At the RPBE//r²SCAN+rVV10 level, the reaction O-H* + SiMe3(OMe) + NH3 → O-SiMe3* + MeOH + NH3 (first ligand exchange) on hydroxylated α-cristobalite SiO2(101) with 4.9 single silanols per nm² (slab model with a 1.63 nm² lateral cell) (remark: not checked against measurements) shows a co-adsorption energy of both molecules before reaction (negative if bound) of -0.34 eV, a reaction energy (from the separated reactants to the separated products) of -0.08 eV, a reaction energy (from the separated reactants to the separated products, at the best site found) of -0.09 eV, a reaction energy (from the separated reactants to the adsorbed products, before desorption) of 0.00 eV and a desorption energy of both gaseous products of -0.08 eV. At the ωB97M-V//r²SCAN+rVV10 with a CCSD(T) cluster correction level, the etch step (*Si)2SiF2 + HF(g) + HF(g) → (*Si)SiF3 + *SiH + HF(g) (HF breaking the Si-Si back bond, with a second HF as the proton's relay; once the site has reacted with 1 HF) on Si(111):H with one H per top Si (periodic surface cell, 1.15 nm² in area) (remark: not checked against measurements) shows a co-adsorption energy of both molecules before reaction (negative if bound) of -0.62 eV, a reaction energy (from the separated reactants to the separated products) of -1.27 eV, a reaction energy (from the separated reactants to the adsorbed products, before desorption) of -1.49 eV and a desorption energy of the gaseous product of 0.21 eV.